CoYSr2O5 (space group C2/m, No. 12) was studied in r2SCAN+U, where its calculated band gap equals 1.69 eV.